Calculated properties

formula	space group	system	theory	remark	result
MoO(OH)Cl2* → MoO2Cl2* + H* on the Si-terminated Mo5Si3(110) surface	-	-	RPBE//rev-vdW-DF2	a bond is so stretched that an adsorbate may be little more than its pieces; a lower path, on which other bonds change too, may exist; the barrier may be far too high, as the path may not begin at the reactant's lowest pose	intrinsic activation energy of the surface step, from the adsorbed reactant 1.63 eV
one W atom filling a monovacancy 4.2 Å beneath the Ru(0001) surface	-	-	rev-vdW-DF2	this method missed its lab check on pure metals	W-for-Ru substitution energy vs. solid tungsten and ruthenium -0.20 eV
amorphous SiO2 with a free OH coverage of 1.4 per nm²	-	cell area 1.45 nm²	HSE06-D3(BJ)//r2SCAN+rVV10	one patch of a glass that a learned potential made; the site is in a strained three-membered ring; the surface is metastable, as it has a lower form	vacuum-referenced valence-band maximum (VBM) of the slab -8.77 eV; conduction band edge position of the slab vs. vacuum -1.89 eV
Zr-N bond-breaking reaction in wet etching of an oxidized zirconium nitride surface (modeled as the cluster Zr(OH)3-NH2) by aqueous HCl	-	3 additional explicit water molecules, 1 M preassociated etchant, incoming ligand binds to the metal first	ωB97M-V/C-PCM//B3LYP-D4	this method missed its lab check; includes the metal's uptake of water; the metal may hold too few waters	complexation free energy at 25 °C (reactant complex minus separated reactants) -180.4 kJ/mol; Gibbs free energy of the first transition state (Zr-Cl bond formation) relative to the separated reactants at 25 °C -145.1 kJ/mol; ΔG(INT) relative to isolated reactants (bond unbroken, new metal-bound group other than H₂O, T = 25 °C) -183.2 kJ/mol; Gibbs energy of the Zr–N cleavage transition state (TS2) at 25 °C measured from the reactants at infinite separation -113.9 kJ/mol; relative free energy of the product complex (PC) at 25 °C, with the sum of the isolated reactants set to zero -179.5 kJ/mol
gaseous AgCl(PMe3)	-	name: chloro(trimethylphosphine)silver	r2SCAN-D4//ωB97X-D3(BJ)	not checked against measurements; the ion is at best metastable	anion vertical detachment energy 0.97 eV
CF adsorbed on the clean RuAl(110) surface	-	1.00 intact molecules per nm²	r2SCAN+rVV10	at best metastable, as a reacted form is lower in r2SCAN+rVV10	net QTAIM charge of the adsorbate -0.69 e; adsorption-induced work function change 0.11 eV; absolute net spin population of the adsorbate from Hirshfeld analysis 0.00 μB
aqueous ligand substitution [Co(H2O)6]³⁺ + C2H7NO → [Co(C2H7NO)(H2O)4]³⁺ + 2 H2O	-	ligand, in any protonation state: ethanolamine	ωB97M-V/C-PCM//B3LYP-D4 with no outer waters	the same calculation in ωB97M-V/SMD missed its lab check	log K for binding at 25 °C 20.0
amorphous indium-zinc oxide (1:1 In:Zn)	-	In atom (bonded to 6 O; 2.80 Å from the defect) at interstitial H (charge -1; as H on metal; nearest metals Zn at 1.6 Å, Zn at 1.8 Å, In at 2.6 Å, In at 2.8 Å and Zn at 3.2 Å)	r²SCAN	such values missed their lab check, which had only other elements; a learned potential made the glass; usually not the lowest form at this charge; includes a lasting rearrangement of the glass; the sign means little, as η is near 1	QCC C_Q for In-115 89 MHz; asymmetry parameter of the nuclear quadrupole interaction 0.92
zinc blende Al0.75Sc0.25N with Ga on 50% of the cation sites	-	stress-free, one quasi-random Ga24Sc12Al12N48 cell	GGA-PBEsol	not checked against measurements	relative energy with respect to the wurtzite phase 60.5 meV per formula unit
Pd4La3	R-3	r2SCAN-optimized geometry	r2SCAN + Boltzmann transport with a constant mean free path	not checked against measurements	[ρ(B) − ρ(0)]/ρ(0) (orbital, B ⊥ J, mean of three axes, Bλ = 100 T nm) 3.7 %; [ρ(B) − ρ(0)]/ρ(0) (orbital, B ⊥ J, mean of three axes, Bλ = 1000 T nm) 96 %; longitudinal orbital magnetoresistance Δρ/ρ at Bℓ = 100 T nm, averaged over three axes 2.0 %; longitudinal orbital magnetoresistance Δρ/ρ at Bℓ = 1000 T nm, averaged over three axes 39 %
m-hafnia	-	vacant Hf site paired with W at the Hf position, global-minimum configuration found for each charge state	HSE06	it may have changed its form; not checked against measurements	E_form(ε_biax = -2%) − E_form(ε_biax = 0), (001) plane, q = -2, EF = EV 64 meV
nickel disilicide	Fm-3m	phosphorus atoms randomly occupying silicon lattice sites, 18% of Si sites, equivalent to 12.1 per 100 total lattice sites	GGA-PBEsol	-	minimum interatomic distance r_min for P-P pairs 2.69 Å; shortest P–Ni distance 2.29 Å; shortest P–Si distance 2.60 Å; minimum interatomic distance r_min for Ni-Ni pairs 3.73 Å; shortest Ni–Si distance 2.30 Å; minimum interatomic distance r_min for Si-Si pairs 2.62 Å
interstitial Y in organosilicate glass (SiCOH) with a CH3/Si ratio of 2/3	-	charge state 0, averaged over the lowest-energy site in each cell	HSE06 on r2SCAN geometries	not checked against measurements; the glass is a bond-switching model	insertion energy relative to an isolated Y atom -2.66 eV
ScPdZn	Cmcm	r2SCAN structure, axes a < c < b	r2SCAN+SOC	-	areal ballistic conductance for transport normal to the (001) plane 0.585 ×10¹⁵ S/m²; areal ballistic conductance for transport normal to the (100) plane 0.662 ×10¹⁵ S/m²; areal ballistic conductance for transport normal to the (010) plane 0.554 ×10¹⁵ S/m²; areal ballistic conductance for transport normal to the (110) plane 0.656 ×10¹⁵ S/m²; areal ballistic conductance for transport normal to the (101) plane 0.603 ×10¹⁵ S/m²; areal ballistic conductance for transport normal to the (011) plane 0.553 ×10¹⁵ S/m²
amorphous InGaZnO4 surface at a coverage of 6.9 OH per nm²	-	surface Ga atom (bonded to 4 O, and to N of the adsorbate; 2.3 Å below the adsorbate-free surface's top heavy atom) beside intact adsorbed HNMe2, surface coverage 0.86 nm⁻²	r2SCAN+rVV10	one small patch, and a learned potential made the glass; the surface is metastable, as it has a lower form	shortest Ga–O bond length 1.86 Å; maximum Ga–O bond length 1.99 Å; Ga–N bond length to the adsorbate 2.18 Å
substitutional Sn on the Mo site at the (112)[1-10] symmetric tilt grain boundary of C11b MoSi2	-	solute concentration per unit boundary area: 2.44 nm⁻²	r²SCAN	-	shortest Sn-Si contact 2.73 Å; tin solute charge by Bader partitioning 0.46 e; normal expansion relative to the clean grain boundary 0.30 Å